First-principles data

Mg5YAg6 [P2/m], (001) slab, 21.3 Å thick by HSE06 => E_vac − E_F 4.05 eV
hafnium silicate [I41/amd], sodium substituting for hafnium (Na_Hf), doped with 16.7% sodium by r2SCAN => net μ_spin per cell 2.979 μ_B, largest local spin magnetic moment μ_spin 0.429 μ_B
Cs2OsCl5Br [I4mm], I substituting for Br, 1 in 4 by r2SCAN => net μ_spin per cell 8 μ_B, largest local spin magnetic moment μ_spin 1.339 μ_B
YAgSTe [P21] by r2SCAN => V/N 25.7 Å3/atom
Cd2HgSe2Te [P3m1], (11-20) slab, 4.4 Å thick by r2SCAN+D3(BJ) => theoretical minimum direct energy gap 2.019 eV
MgZrAl, (10-10) film, thickness t ≈ 14 Å (ordered-cell indices), In substitution at the outermost Al sites by PBEsol (remark: doubtful: the average over energy may be far from the value at the Fermi level itself, and can even change the other way) => average DOS within approximately ±0.2 eV of the Fermi level 0.806 states/eV per atom
Ta8Pt [Fmmm], (001) slab, 6.8 Å thick by HSE06 => theoretical band gap E_g 0.00 eV
PdNi3B2 [Fmm2], (110) slab, 7.5 Å thick by HSE06 (remark: doubtful: it includes the strain energy of another functional's geometry) => surface energy σ 1.81 J m-2
Cu2MnSiS4 [I-42m], gallium substituting for silicon (Ga_Si), 1 out of 5 by LDA => net μ_spin per cell 24 μ_B, largest local spin magnetic moment μ_spin 4.579 μ_B
Zr4GaSnC2 [P-6m2], (11-20) slab, 8.3 Å thick by HSE12s => E_vac − E_F 3.18 eV
platinum diselenide [R-3m] by HSE06+D3 => cell length a 3.680 Å, c-axis lattice parameter 17.34 Å, mass per unit volume 8.647 g/cm3, nearest-neighbor distance averaged over all atoms 2.493 Å, average spacing between adjacent layers 5.780 Å; vs measured: PtSe2 (P-3m1): density = 9.53 g/cm³
cubic perovskite thallium manganese chloride, bromine substituting for chlorine (Br_Cl), 1 out of 18 by DD-PBE0 => theoretical largest E_g near the Fermi energy 5.215 eV, theoretical highest occupied to lowest unoccupied eigenvalue gap 5.215 eV, net μ_spin per cell 0.000 μ_B, largest local spin magnetic moment μ_spin 4.565 μ_B
KNaGdTaO5 [P4/nmm], (100) slab, 8.5 Å thick by HISS => theoretical band gap E_g 4.74 eV
AuCd-type NbPt by PBEsol => V/N 15.9 Å3/atom
Co2Cu5 [Immm], (100) slab, 6.1 Å thick by r2SCAN => nearest-neighbor distance averaged over all atoms 2.434 Å, slab thickness between the outermost nuclei 4.898 Å, separation of the closest pair of atoms 2.334 Å
ordered Hf0.5Zr0.5SnS4 [I-4m2], (100) slab, 4.2 Å thick by r2SCAN+D3(BJ)-ATM => E_vac − E_CBM 4.31 eV
Y3Au2Ag3 [P-62m], (10-10) slab, 6.4 Å thick by PBEsol => surface energy σ 1.44 J m-2
V2Pt3 [I4/mmm], (110) slab, 5.7 Å thick by r2SCAN => theoretical band gap E_g 0.00 eV
La3PAs2 [Immm] by BEEF-vdW => average DOS within approximately ±0.2 eV of the Fermi level 0.058 states/eV per atom
Zr2InN [Cmcm], (001) surface, 9.2 Å film by HSEsol => theoretical band gap E_g 0.00 eV
Y2Ir3GaSi4 [P-4m2] by r2SCAN-L => average DOS within approximately ±0.4 eV of the Fermi level 0.468 states/eV per atom
Hf2Zr5NbN8 [P2/m], neutral zirconium-on-hafnium antisite (Zr_Hf), pure-element reservoirs, 32-atom supercell by PBEsol => formation enthalpy -0.10 eV
ScAu2Zn2Ga [P-3m1], (11-20) surface, 4.5 Å film by HSE06 => average DOS within approximately ±0.2 eV of the Fermi level 0.283 states/eV per atom
RhCo3PtAg [Cm], indium substituting for silver (In_Ag), 1 out of 6 by r2SCAN (remark: doubtful) => net μ_spin per cell 41.99 μ_B